Calculated properties

GGA-PBE predicts that tetragonal SrRuSi3 [No. 107] has an E_form of -0.44 eV atom⁻¹.
r²SCAN+rVV10 predicts that Rb3Mg3H2F7 [Pmmm] has an E_form of -2.86 eV atom⁻¹.